DFT results

According to r2SCAN on r2SCAN+rVV10 geometries, the reaction P-O + NH3 → P-NH2 + H-O of one molecule with one P-O bond in Si₃₂P₄O₇₄ model of phosphosilicate glass with one phosphorus atom per eight silicon atoms (attack on P in one PO4 unit, breaking a representative 1.56 Å bond to the O that bridges 1 P and 1 Si at 143°) (remark: barely checked against measurements; the glass is a bond-switching model; other bonds change too; probably about 0.2 eV too low, to judge by coupled cluster on molecules; the highest of 2 saddles; the H passes by way of another atom; includes the molecule's move from another atom, where it may react more easily; a higher saddle may lie on the way) has a barrier height from the molecule's lowest-energy configuration adjacent to the bond of 2.09 eV.
According to RPBE on rescaled r2SCAN geometries, a suspended (110)-oriented film, 4 nm in thickness, of rhodium aluminide (space group Pm3̄m) (d = 19 ML, current parallel to [11̄0], T = 300 K) (remark: not checked against measurements) has a conductance per unit width in the ballistic limit of 19.1 G₀/nm, a specific ballistic conductance Gb/A of 0.364 ×10¹⁵ S/m², a conductance per unit cross section relative to bulk in the ballistic limit of 0.869 and a σ/σ_bulk in the constant relaxation time approximation with τ = τ_bulk of 0.749.
According to r2SCAN + T-matrix and Boltzmann transport, the point defect Cu_Al in corundum (aluminum(III) oxide) (defect charge -2, Cu in a relaxed off-site position, scattering by free carriers excluded, 1e20 defects per cm³) (remark: this method missed its lab check on dopants that give free carriers; the defect's scattering is probably a little low) has an average inverse relaxation time for phonon-defect scattering at 2 THz of 1.5 ns⁻¹, an average inverse relaxation time for phonon-defect scattering at 3 THz of 78 ns⁻¹, an average inverse relaxation time for phonon-defect scattering at 4 THz of 140 ns⁻¹, an average inverse relaxation time for phonon-defect scattering at 6 THz of 97 ns⁻¹, an average inverse relaxation time for phonon-defect scattering at 8 THz of 140 ns⁻¹ and an average inverse relaxation time for phonon-defect scattering at 12 THz of 180 ns⁻¹.
At the HSE06 level, a vacancy of Si in diamond cubic Si (space group Fd-3m) (net spin 0 μB at charge 0 and 1 μB at charge -1) (remark: the spin is unsure; such values missed their lab check) shows a luminescence band width at 0 K for capture of a hole by the defect with charge -1 of 0.11 eV.
At the scalar-relativistic PBE0 level, a pair of neutral Ti and Sb atoms in vacuum (lowest potential curve found, separated-atom asymptote set to zero) (remark: not checked against measurements) shows a pair potential V(r) at r = 2 Å of 0.712 eV, a pair potential V(r) at r = 2.2 Å of -1.121 eV and a pair potential V(r) at r = 2.4 Å of -1.775 eV.
At the r2SCAN ΔSCF on r2SCAN+rVV10 geometries level, a Zn atom (in C2H5Zn; bonded to C, and to 2 O of the surface) of reacted ZnEt2 (split into C2H5Zn (on O) and C2H5 (on In)) on clean amorphous InGaZnO₄ surface (coverage = 0.86/nm2) (remark: its lab check passed, but had no case like this; one small patch, and a learned potential made the glass; other products may be lower) shows a ΔBE(Zn 2p3/2) vs. the substrate peak of 0.06 eV, a ΔBE_initial(Zn 2p3/2) vs. substrate peak of 0.25 eV and a final-state term of ΔEB(Zn 2p3/2) relative to the substrate peak of -0.19 eV.
At the CCSD(T)//PBE0-D3(BJ) level, the gas-phase reaction SiMe3(SH) → SiMe3 + SH (remark: not checked against measurements) shows a bond-breaking enthalpy at 298 K of 391.3 kJ mol⁻¹.
According to scalar-relativistic CCSD(T), an isolated pair of neutral S and Tl atoms (lowest electronic state found, head-on collision, by centre-of-mass energy) (remark: not checked against measurements; lacks spin-orbit coupling, which matters here) has a minimum approach distance at an energy of 1 eV of 1.829 Å, a minimum approach distance at an energy of 3 eV of 1.747 Å, a minimum approach distance at an energy of 10 eV of 1.584 Å, a minimum approach distance at an energy of 30 eV of 1.366 Å and a minimum approach distance at an energy of 100 eV of 1.088 Å.
According to HSE06, Al at Hf's lattice site in an m-HfO₂(010) stack between W(110) electrodes (3.0 Å off the electrode's outermost plane at interface 1, site: 5 O, 9.4×10¹³ per cm²) (remark: one site in one model; only its sign was checked against measurements) has a ΔΦB,n (> 0 when the effective work function increases) of 0.06 eV.
According to ωB97X-D3(BJ), gaseous Pt(MeCp)(CH2)(CH3)2 has a total dipole moment of 1.93 D.
At the PBEsol level, the clean m-HfO₂(1̄11) surface with an adsorbed Fe_4 cluster (most stable configuration found, no reaction with the surface) (remark: the same calculation in r2SCAN+rVV10 missed its lab check) shows an E/atom above the bulk metal of 2.02 eV, an Eb = (E_slab + n E_atom − E_cluster/slab)/n of 3.64 eV and a fragmentation energy into adsorbed clusters of 2 and 2 atoms of 2.48 eV.
At the r2SCAN+rVV10 level, an inhibitor layer of (dimethylamino)trimethylsilane (bound by SiMe3(NMe2) → SiC3H9* + C2H6N*) on bare C54-TiSi₂(001) slab (0.6 molecules per nm² in a 1.57 nm² surface cell) (remark: the slab has a lower form) shows a fractional surface coverage by the molecules' van der Waals spheres of 0.35, a widest opening diameter of 7.8 Å and a mean height of the topmost atoms of the molecules above the surface of 4.3 Å.